DFT results

Formula; Symmetry; Case; Method; Result
Mg3Sn3S4Se2; No. 13; superlattice, 2/2 stacking; DFT-PBE; "mean distance from Sn to its 6 nearest neighbours 2.957 Å; mean distance from Mg to its 6 nearest neighbours 2.732 Å"
Sn4S4SeTe3; Cm; -; DFT-PBEsol; mean distance from Sn to its 6 nearest neighbours 2.745 Å